First-principles data

1. LiCd2InSe4 [I-42m], ε_biax = +1.5% in the (001) plane: HSE calculated band-gap energy 2.04 eV
2. Pt2Ni3 [I4/mmm], in the unit cell of Pt2Ag3: HSEsol density of states within about 0.2 eV of the Fermi energy 0.445 states/eV per atom, degree of spin polarisation around EF -42.62 %, maximum local spin moment 1.355 μ_B
3. C7H7ClO4 [P-1]: PBEsol+D3(BJ) (remark: doubtful) effective mass of electrons 7.03 m₀
4. MnC18N5H16O4 [P-1], under uniaxial strain of +4.5% in the [001] direction, other dimensions fixed: r²SCAN+SOC total magnetic moment per atom 0.09 μB/atom